Calculated properties

When F on O's site next to La on Zr's site in monoclinic ZrO2 (P21/c) (charge +1, spin 1/2, on the O site with 3 Zr at a mean 2.09 Å, about C1 symmetry, nucleus: Zr with 7 O at 2.02 to 2.37 Å, 2.12 Å from the atom with the most spin) is calculated with r2SCAN on HSE06 geometries (remark: a lower, rearranged state exists; the isotropic part is numerically unsure by about 3 MHz; the isotropic part lacks core polarization; in a test radical the isotropic part was over 25% off the all-electron value), the ⁹¹Zr isotropic hyperfine coupling constant is 11.9 MHz.